r²SCAN run on amorphous In-Ga-Zn oxide (In:Ga:Zn = 1:1:2), O atom (bonded to 1 In and 3 Zn at 1.94 to 2.20 Å), defect-free, quenched sample 1 (remark: such values missed their lab check; a learned potential made the glass; the sign means little, as η is near 1) finished: quadrupole coupling C_Q of ¹⁷O = -1.66 MHz, field-gradient asymmetry η = 0.92
LAK on r²SCAN geometries run on non-crystalline InGaZnO4, O atom (bonded to 1 In and 2 Ga; 2.38 Å from the defect) at an O vacancy (charge 0; the missing O was bonded to 2 Ga and 1 Zn; nearest metals Ga at 1.1 Å, Zn at 2.1 Å, Ga at 2.8 Å, Ga at 3.0 Å and Ga at 3.2 Å) (remark: such values missed their lab check; a learned potential made the glass) finished: quadrupole coupling C_Q of ¹⁷O = 4.94 MHz
rev-vdW-DF2 run on CH2CH(CH2)O on Mo(110) finished: net Bader charge on the adsorbate = -1.46 e, work function change on adsorption (one adsorbate per 1.12 nm²) = -0.58 eV, highest harmonic wavenumber of the adsorbate = 2984 cm-1
a collision-limit estimate on PBE0-D3(BJ) run on gas-phase reaction SiMe3(SH) → SiMe3 + SH (remark: not checked against measurements) finished: log10 of an upper bound on the high-pressure rate constant in s⁻¹ (200 °C) = -24.9, log10 of an upper bound on the high-pressure rate constant in s⁻¹ (300 °C) = -17.6, log10 of an upper bound on the high-pressure rate constant in s⁻¹ (400 °C) = -12.4
ωB97X-D3(BJ) run on gaseous TaF2(OH), name: difluoro(hydroxo)tantalum finished: Ta-F distance (center to ligand) = 1.855 Å, Ta-O distance = 1.840 Å, F-Ta-F angle = 120 degrees, F-Ta-O angle = 120 degrees
r²SCAN run on amorphous In-Ga oxide (In:Ga = 1:1), O atom (bonded to 2 In and 1 Ga; 3.46 Å from the defect) at interstitial H (charge -1; as H on metal; nearest metals In at 1.7 Å, In at 2.0 Å, Ga at 3.2 Å, Ga at 3.5 Å and In at 3.5 Å) (remark: not checked against measurements; a learned potential made the glass; usually not the lowest form at this charge; includes a lasting rearrangement of the glass; without the cell's charged background, about 0.2 eV higher per unit of positive charge; with the core hole its sign may differ) finished: initial-state O 1s binding-energy shift (relative to its element's mean in the defect-free film) = -0.18 eV, initial-state O 1s binding-energy shift (relative to the same atom without the defect) = 0.20 eV
rev-vdW-DF2 with HSE06 band edges run on zinc-blende Ge0.5Si0.5, K-on-Ge substitution, with the pure elements as reservoirs (remark: not converged with the cell's size; not checked against measurements) finished: formation energy with Fermi level in mid gap = 3.93 eV, most stable charge with Fermi level in mid gap = -1 e
HSE06-D3//r²SCAN+rVV10 run on CHF3 adsorbed at the a-Al2O3 surface with an F density of 7.2 per nm², coverage 0.90 per nm², intact (remark: not checked against measurements; one small patch, and a learned potential made the glass; the surface is metastable, as it has a lower form) finished: adsorption energy (negative if bound) = -0.61 eV